Calculations on Co4GaGe3 (R3) with PBEsol yield a DOS within ~0.4 eV of EF of 0.703 states/eV per atom, a spin polarisation near the Fermi level of -24.92 % and a largest atomic spin magnetic moment of 0.268 μ_B.
With r²SCAN, we obtain for a (0001)-oriented surface of Co2Ga2Sn (P-3m1) (slab thickness = 4.9 Å) a DOS within ~0.2 eV of EF of 0.596 states/eV per atom.
Calculations on a (100)-oriented surface of TiPd2Sn (I4/mmm) (slab thickness = 6.4 Å) with HSE06 yield a calculated E_gap of 0.00 eV.
With N12, we obtain for a (010) slab of CN (film thickness ~11 Å) a work function of 3.61 eV.
Calculations on Co2Sb3 (R-3c) with r²SCAN yield a cell parameter a of 6.484 angstrom, a length of lattice vector c of 15.72 angstrom, a crystal density of 8.410 g cm⁻³, an average nearest-neighbor distance ⟨dNN⟩ of 2.506 angstrom and a shortest interatomic contact of 2.506 angstrom.
Calculations on KYSiSe2S2 (P21) with HSE06 yield a formation energy referenced to the P21 phases of KYSiS4 and KYSiSe4 of 4.016 meV per atom.
With AM05, we obtain for neutral Al(Cu) in CrCuAl (P4/nmm) (24-atom supercell) a DOS within ~0.4 eV of EF of 0.514 states/eV per atom.
With PET-OMAD-S (machine-learned potential), we obtain for Sc3Ir2Zn (P4/mmm) a GH of 58.22 GPa, a VRH-averaged elastic modulus E of 151.0 GPa, a C11 of 171.9 GPa, a C12 of 112.6 GPa, a C13 of 93.66 GPa and a C33 of 172.8 GPa.
Calculations on the (110) surface of Sr2PdAg (Fm-3m) (5.3 Å film) with PET-MAD-S 1.6 (machine-learned potential) yield a surface energy per unit area of 0.53 J m⁻².
With WC, we obtain for a (010)-oriented surface of SrTlO2Br (P21/m) (slab thickness = 8.7 Å) an E_vac − E_VBM of 5.36 eV.
With r²SCAN, we obtain for the (110) surface of Rb3BAs2 (C2/c) (19.5 Å film) an E_vac − E_VBM of 2.79 eV.
Calculations on Hg(Ag) in AgSnBi (F-43m) (1 out of 8) with PBEsol yield a DOS within ~0.4 eV of EF of 0.385 states/eV per atom.